When GaRhVTi (space group F-43m) is calculated with DFT-PBEsol (remark: without LO-TO splitting), the ω_max(Γ) is 267 cm-1.
When Sn2Zn2SrBa (space group P-3m1) is calculated with PET-OMAD-S (machine-learned potential) (remark: without LO-TO splitting), the ω_max(Γ) is 185 cm-1.
We ran PET-OMat-S (machine-learned potential) on WZr2Si2 (space group P4/mbm) (remark: without LO-TO splitting) and found that its ω_max(Γ) is 435 cm-1.
When Al2GeTe (space group I-42d) is calculated with PET-OMat-S (machine-learned potential) (remark: without LO-TO splitting), the ω_max(Γ) is 372 cm-1.